Simulation summary

Crystal & Space group & System & Functional & Computed band gap [eV] \\
\hline
Al$_{3}$PAs$_{2}$ & P3m1, No. 156 & at 6 GPa & HSE & 1.9 \\
VGaO2 & R-3m & - & PBEsol+SOC & 0.0 \\